[HSE06] Mo6 Ni7(10-11) surface (R-3m), 8.0 Å film (remark: doubtful: it includes the strain energy of another functional's geometry): surface energy per unit area = 2.84 J/m^2